At the a collision-limit estimate on PBE0-D3(BJ) level, the gas-phase reaction SO2Cl2 → SO2Cl + Cl (remark: not checked against measurements) shows a log10 k_∞ (s⁻¹), upper bound, 200 °C of -9.9, a log10 k_∞ (s⁻¹), upper bound, 300 °C of -5.1 and a log10 k_∞ (s⁻¹), upper bound, 400 °C of -1.8.
At the ωB97X-D3(BJ) level, the protonolysis reaction WOCl4(g) + H2O2(g) → WO(OOH)Cl3(g) + HCl(g) shows a W–Cl bond distance (reacting bond, first reactant) of 2.28 Å, a Mayer's bond order for the reacting tungsten-chlorine bond in the first-listed reactant of 1.10, a Hirshfeld partial charge on the W atom of the first reactant of 0.69 e, a reacting H-O bond distance in reactant 2 of 0.97 Å and a Mayer bond order (MBO) of the reactive H–O bond in the second reactant of 0.98.
At the r2SCAN molecular dynamics level, the recoil ejection of GeCl from the surface of Si0.5Ge0.5(100)-(2×1), with one Cl on each dimer atom (kick 25° from the outward normal at a random open azimuth to the group GeCl as a whole, which has 2 Ge-Ge and 1 Ge-Si bonds to the surface and whose Ge lies 2.05 Å below the highest atom, 1.22 nm² cell at 0 K) (remark: not checked against measurements; the threshold for a recoil of one of its atoms alone could be quite different) shows an energy threshold for recoil-induced ejection (E_thr) of 6.84 eV and a ratio of threshold recoil energy to frozen-atom removal energy of 1.35.
At the r2SCAN+rVV10 level, a Ga atom (in C4H10Ga; bonded to 2 C, and to 2 O of the surface) of the adsorbed product of the step O-H* + GaEt3 → O-GaEt2* + C2H6 on α-cristobalite SiO2(101) with 4.9 Q³ silanols/nm² (0.61 nm⁻² coverage) (remark: the product may have lower forms) shows a d_Ga-C of 1.96 Å, a distance from Ga to the nearest surface O atom of 1.89 Å, a max. Ga-O bond length (adsorbate-substrate) of 2.25 Å and a z coordinate relative to the highest non-hydrogen atom of the slab without adsorbate of 1.0 Å.
According to binary-encounter-Bethe (BEB) theory on Hartree-Fock orbitals with an ωB97M-V threshold, gaseous MnO2Cl (name: chlorodioxomanganese) (remark: not checked against measurements; its ionization threshold is unsure; Hartree-Fock's electronic state may differ from DFT's; a ground state's spin is unsure) has a σ_max (total electron-impact ionization) of 7.88 Å² and an electron energy at the ionization cross section maximum of 91 eV.
At the rev-vdW-DF2//r2SCAN+rVV10 level, MeCHO adsorbed on amorphous HfO2 with 6.7 OH per nm² (associative (non-dissociative) adsorption at 0.84 nm⁻²) (remark: not checked against measurements; one small patch, and a learned potential made the glass; a bond of the surface opens) shows an energy of adsorption, negative when adsorption is favorable of -1.05 eV.
At the r2SCAN ΔSCF on r2SCAN+rVV10 geometries level, a C atom (in C3H7O; bonded to 3 H and C; one of 2 alike) of reacted acetone (turned into C3H7O (with H from the slab, on Si)) on Si(100)-(2×1) with one OH and one H coadsorbed on each dimer in a non-alternating arrangement along the row (0.85 nm⁻² coverage) (remark: not checked against measurements; other products may be lower) shows a core-level C 1s binding-energy shift (relative to C bonded to 3 H and C in gaseous acetone) of -2.05 eV, an initial-state part of the C 1s shift (relative to C bonded to 3 H and C in gaseous acetone) of -0.44 eV and a final-state (screening) part of the C 1s shift (relative to C bonded to 3 H and C in gaseous acetone) of -1.61 eV.
According to r2SCAN+rVV10, an Al3≡N• dangling bond near the Al2O3/Al0.25Ga0.75N(0001) interface (1.1 Å into the Al0.25Ga0.75N from interface 2, the N face, (000-1), of Al0.25Ga0.75N against Al2O3, total charge 0, reaction: N• + H2 → N-H + H) (remark: one path at one site in one model; the H2 is bound to the site; the released atom ends up bonded, not free; not checked against measurements) has an E_FS relative to neutral DB + H2(g) of -0.28 eV and a ΔE_rxn (separated reactants → separated products) of -0.16 eV.
At the HSE06 on r2SCAN geometries level, an O atom (bonded to 1 In and 2 Ga at 1.79 to 2.14 Å) in a-InGaZnO (In:Ga:Zn = 2:3:1) (quenched, defect-free, sample ID 2) (remark: such values missed their lab check; a learned potential made the glass) shows a ¹⁷O quadrupole coupling constant (C_Q) of 5.78 MHz.
According to r2SCAN ΔSCF, a Zn atom (neighbours O at 1.84, 1.87 and 1.94 Å; nearest metal Ga at 2.71 Å; 2.36 Å from the defect) at an O vacancy (charge +2; the missing O was bonded to 1 In, 1 Ga and 1 Zn; nearest metals In at 2.3 Å, Zn at 2.4 Å, Ga at 2.7 Å, Zn at 2.9 Å and Zn at 3.5 Å) in low-density a-InGaZnO4 model with ρ = 4.75 g·cm⁻³ (remark: not checked against measurements; a learned potential made the glass; includes a lasting rearrangement of the glass; without the cell's charged background, about 0.2 eV higher per unit of positive charge) has a core-electron binding energy shift ΔCEBE of Zn 2p from the Zn mean in the defect-free film of 0.66 eV.
According to optB88-vdW//rev-vdW-DF2, the elementary step CH2CCHCCH2* + * → CH2CCHCCH* + H* on Mo(111) (remark: the same calculation in rev-vdW-DF2 missed its lab check) has a reaction barrier measured from the adsorbed reactant of 0.46 eV.
According to PBEsol ΔSCF on r2SCAN+rVV10 geometries, an F atom (in C5HF6O2; bonded to C; one of 6 alike) of reacted hexafluoroacetylacetone (enol) (split into C5HF6O2 (on Ti) and H (on O)) on pristine (101) facet of anatase TiO2 (0.86 nm⁻² coverage) (remark: its lab check passed, but had no case like this; other products may be lower) has a F 1s core ionization energy (relative to the vacuum level of the surface with no adsorbate, calibrated using one experimental peak) of 693.35 eV.
According to r²SCAN, a vacancy of Ti in tetragonal SrTiO3 (I4/mcm) (charge -4, atom: Ti with 6 O at 1.78 to 2.05 Å, 3.9 Å from the defect) has a ground-state q_Bader(Ti) of 2.24 e and a shift in the QTAIM atomic charge of Ti from its value in the defect-free crystal of -0.05 e.
According to HSE06 (partly with r2SCAN force constants) + T-matrix and Boltzmann transport, a substitutional Be impurity at the Al site in alpha-Al2O3 (R-3c) (charge state +3, off-center Be, phonon-carrier scattering neglected, directionally averaged) (remark: the same calculation in r2SCAN missed its lab check on dopants that give free carriers; the defect's scattering is probably a little low) has a defect concentration n_d that lowers κ_L by 10% at room temperature of 2.8e+19 cm^-3 and a defect concentration n_d that lowers κ_L by 50% at room temperature of 4.2e+20 cm^-3.
At the HSE06 (partly with r2SCAN force constants) + T-matrix and Boltzmann transport level, Na on a lattice site in cubic diamond (C) (defect conc. 1E20/cm3, q = +1, 2 unpaired e⁻, excl. free-carrier scattering) (remark: the same calculation in r2SCAN missed its lab check on dopants that give free carriers; leaves out scattering by the defect's spin or reorientation; rough, as its spin state depends on the k-points) shows a lattice thermal conductivity κ_L at 200 K of 995 W m⁻¹ K⁻¹, a lattice thermal conductivity κ_L at 400 K of 525 W m⁻¹ K⁻¹ and a lattice thermal conductivity κ_L at 600 K of 445 W m⁻¹ K⁻¹.
According to B2GP-PLYP-D3(BJ)//ωB97X-D3(BJ), the reaction SnCl(OH)(g) → Sn(OH)(g) + Cl(g) (remark: not checked against measurements) has an energy required to break the bond at T = 0 K of 4.13 eV.
According to r²SCAN, Mo migration by the vacancy mechanism in Ru (P63/mmc) (on Ru's site, paired with a vacancy of Ru) has a Bader atomic charge of molybdenum in the transition-state configuration of 0.84 e, a Mo magnetic moment at the saddle point of 0.0 Bohr magnetons, a saddle-point relaxation volume of 0.1 Å^3 and a shortest Mo–Ru separation in the transition-state geometry of 2.63 Å.
According to r2SCAN with semicore states, a Zn atom (bonded to 4 O at 1.89 to 2.10 Å) in a-InGaZnO (In:Ga:Zn = 1:1:2) (quenched, defect-free, sample ID 6) (remark: such values missed their lab check; a learned potential made the glass) has a ⁶⁷Zn quadrupole coupling C_Q (eQV_zz/h) of 27.0 MHz.
At the LDA level, Sc-doped wurtzite GaN with Sc on 37.5% of cation sites (fully relaxed, one Ga30Sc18N48 SQS, lowest unconstrained polarization switching pathway found for 48 f.u.) (remark: not checked against measurements) shows a polarization switching barrier of 75.8 meV per formula unit.
At the ωB97M-V//PBE0-D3(BJ) level, gaseous IrCp(C2H4)(CO) shows a ground-spin-state multiplicity of 1.
According to HSE06//r2SCAN+rVV10, the reaction NH2(surface) + HF(g) → F(surface) + NH3(g) on β-Si3N4(0001) with 6.0 NH2 and 6.0 NH per nm², after replacing 6.0 NH2 per nm² by F (1.50 nm² cell) (remark: not checked against measurements) has an avg. reaction energy, zero to current coverage of -1.02 eV and an incremental reaction energy, averaged from 4.0 per nm² up to this coverage of -0.93 eV.
According to HSE06 on r2SCAN geometries, the 30 In atoms in amorphous In-Ga-Zn oxide (In:Ga:Zn = 5:1:6) (defect-free, quenched sample 2) (remark: such values missed their lab check, which had only other elements; a learned potential made the glass) has an avg. ¹¹⁵In QCC magnitude (C_Q, all sites) of 196 MHz, a ¹¹⁵In QCC C_Q (mean magnitude over the 14 atoms with an oxygen coordination number of 5) of 227 MHz and a ¹¹⁵In QCC C_Q (mean magnitude over the 13 atoms with an oxygen coordination number of 6) of 167 MHz.
According to r2SCAN-D4/SMD//B3LYP-D4, Si-Si bond cleavage in Si(OH)3-SiH3 (a cluster model of silicon) by HCl in aqueous solution (1 M pre-complexed etchant, +3 explicit H2O, direct reaction, no adduct formed) (remark: this method missed its lab check) has a relative Gibbs energy of the pre-reactive complex (25 °C, separated reactants as zero) of 12.0 kJ/mol, a ΔG‡ relative to separated reactants (Si-Cl forming, Si-Si breaking, 2 H transfers, 25 °C) of 125.2 kJ/mol and a ΔG(separated reactants → product complex) at 25 °C of -60.6 kJ/mol.
At the r²SCAN level, a substitutional S impurity at the O site in rock-salt MgO (neutral charge state) shows an off-center displacement of S of 0.00 Å.